crystal  symmetry  system  method  remark  result
F on O's site in amorphous In-Ga-Zn oxide (In:Ga:Zn = 1:1:4)  -  at an O site originally bonded to Ga at 1.86 Å, Zn at 2.06 Å, In at 2.09 Å, Fermi level at the conduction band minimum, against ½F2 and ½O2  r²SCAN  a learned potential made the glass; not checked against measurements; one site in one model; may include the glass's own relaxation; in a larger cell the conduction band may take its electrons; includes a lasting rearrangement of the glass  formation energy at charge -1 1.24 eV
RuTi  Pm-3m  W diffusion by exchange with a vacancy, substitutional on the Ti site, paired with V_Ti  r²SCAN  -  net Bader charge of the W atom in the transition state 0.67 e; m_W at the TS 0.0 μB; defect relaxation volume in the saddle-point configuration 0.6 Å^3; closest W-Ru contact in the saddle-point configuration 2.39 Å
reaction Al(dmap)(CH3)* → Al(CH3)* + dmap* on Al-terminated θ-CuAl2(001)  -  dmap: 1-dimethylamino-2-propoxide  harmonic transition-state theory on optB88-vdW//rev-vdW-DF2  the same calculation in rev-vdW-DF2 missed its lab check on barriers; the surface itself rearranges  log10 k_f(200 °C) in s⁻¹ 3.4; log10 k_f(300 °C) in s⁻¹ 5.1; log10 k_f(400 °C) in s⁻¹ 6.2; log10 of the reverse rate constant in s⁻¹ at 300 °C, per site at unit coverages 6.9
3C-gallium monophosphide  -  vacancy-H pair (V_Ga–H_i), ground-state configuration in each charge state  r²SCAN  not checked against measurements  lowest diagonal component of the elastic dipole tensor in its principal axes, for charge state -1 and a Fermi level at the valence band edge (positive if it swells the crystal) -6.2 eV; intermediate principal value of the elastic dipole tensor (positive = expansive) for charge state -1, Fermi level at the VBM -2.2 eV; maximum eigenvalue of the elastic dipole tensor P_ij for q = -1 and E_F = E_VBM (positive = expansive) -0.5 eV
CH2NH* → CH2N* + H* on Rh(111)  -  -  r2SCAN+rVV10//rev-vdW-DF2  the same calculation in rev-vdW-DF2 missed its lab check; the slab's lower magnetic state isn't used  activation barrier relative to the adsorbed reactant 1.00 eV; transition-state energy referenced to the vapour-phase reactant -0.95 eV
surface reaction H2O(ads) + O(ads) → 2 OH(ads) on Al/Ni-terminated NiAl(110)  -  -  rev-vdW-DF2  not checked against measurements  reaction energy with each species adsorbed separately -0.11 eV
β-trisilicon tetranitride  -  In substituting for Si (In_Si), charge state -1, free-carrier scattering neglected, defect concentration 1 × 10²⁰ cm⁻³, directionally averaged  HSE06 (partly with r2SCAN force constants) + T-matrix and Boltzmann transport  the same calculation in r2SCAN missed its lab check on dopants that give free carriers; the defect's scattering is probably a little low; may not be converged in the phonon mesh; this method makes the pure crystal's conductivity far too high; a defect's relative effect may be much too large  phonon thermal conductivity degradation (T = 300 K) 69 %
an adlayer of atomic F on Si-terminated PtSi(011) (axes b < a < c)  -  1.58 nm² cell  r2SCAN+rVV10//rev-vdW-DF2  not checked against measurements; the surface itself rearranges; lies above a mixture of thinner and denser layers in rev-vdW-DF2; may be far too high, as forms that rebuild the surface were set aside  average formation energy per adsorbate with respect to F2 gas, 7.6 adsorbates/nm² -4.40 eV
gas-phase reaction Si(CH3)3(NHSi(CH3)3) + Si(OH)2(OSiH3)2 → Si(CH3)3(OSi(OH)(OSiH3)2) + Si(CH3)3(NH2)  -  second reactant: a molecular model of a geminal silanol; surface modeled: silica  ωB97X-D3(BJ)  -  entropy of the singlet transition state relative to the separated reactants at 298 K and 1 bar -236.4 J/(mol K); ΔZPVE from the separated reactants to the singlet TS 13.5 kJ/mol
TS1 structure for attack of HF on Sn(OH)3-OSn(OH)3 (a molecular model of SnO2) leading to Sn–O cleavage in water  -  3 further explicit waters, etchant at 1 mol/L, a path on which the metal first binds the new group; at this point: Sn-F forms and 2 H transfers  ωB97M-V/SMD//B3LYP-D4  -  Wiberg bond order between the central Sn and the leaving O 0.37; partial charge on the central Sn from IAO population analysis 1.97 e; leaving-oxygen IAO charge -0.85 e; WBI of the forming Sn–F bond 0.05
reaction NbBr5(g) + 7 SiH4(g) → NbSi2(s) + 5 SiH3Br(g) + 13/2 H2(g)  -  -  RPBE//rev-vdW-DF2  this method missed its lab check, putting depositions too far uphill  reaction energy without zero-point or thermal corrections -1.56 eV; reaction free energy at 200 °C with each gas at 1 bar -3.63 eV; reaction free energy at 300 °C with each gas at 1 bar -4.02 eV; reaction free energy at 400 °C with each gas at 1 bar -4.43 eV
reaction H2O + SiH(OH)2(OSiH3) → SiH3(OH) + SiH(OH)3 in aqueous solution  -  purely implicit solvation in pure water, undissociated molecules at 1 M  ωB97M-V/SMD//B3LYP-D4  checked against only a few measurements  reaction free energy at 25 °C 4.3 kJ/mol; change in electronic energy on reaction 18.8 kJ/mol
amorphous In-Ga-Zn oxide (In:Ga:Zn = 1:4:1)  -  H atom (of a hydroxyl; nearest O at 0.969 and 2.33 Å; its O has Ga at 1.85 Å (which has 4 O), In at 2.22 Å (6 O)) at interstitial H (charge +1; as a hydroxyl; nearest metals Ga at 2.5 Å, In at 2.7 Å, Ga at 2.8 Å, In at 3.1 Å and Ga at 3.2 Å)  r²SCAN  such values missed their lab check, which had only other elements; a learned potential made the glass  C_Q (e²qQ/h) of ²H 0.286 MHz; asymmetry parameter of the nuclear quadrupole interaction 0.08
a vacancy of Ge in free-standing monolayer GeS (puckered)  -  -  dielectric-dependent range-separated hybrid r2SCAN  -  equilibrium charge state at midgap 0.00 e; upper limit of the stable charge-state range 1 e; lower limit of the stable charge-state range -2 e
adatom of carbon on the Al3Sc(111) surface terminated by a mixed aluminum–scandium layer  -  1.1 C/nm², most stable site  r2SCAN+rVV10 on rescaled rev-vdW-DF2 geometries  the same calculation in rev-vdW-DF2 missed its lab check on pure metals  formation energy of adsorbed carbon from CH4(g) with 2 H2(g) as byproduct (negative means exothermic) 1.94 eV
aqueous conversion of [MoO(HO2)(O2)2(H2O)]⁻ (roughly pentagonal bipyramidal, singlet, ligand bound by 5 O, protonated at O) to [MoO(HO2)(O2)2]⁻ (pentagonal pyramidal, singlet, ligand bound by 5 O, protonated at O)  -  balanced by liquid water; ligand, in any protonation state: peroxide  LC-ωPBE-D3(BJ)/SMD//B3LYP-D4 with no outer waters  not checked against measurements  standard Gibbs free energy change at 25 °C -11.0 kJ/mol